1. SnMo3Se2Te6 in #156: HSE06 mean density of states in a window of roughly ±0.4 eV centred on E_F 0.162 states/eV per atom